Mg<sub>3</sub>Zn<sub>2</sub>CdCl<sub>6</sub> (C2/m) was studied in hybrid DFT (HSE06), where its average distance from Cd to its 12 nearest neighbors equals 4.023 Å and its average distance from Zn to its 12 nearest neighbors equals 4.048 Å.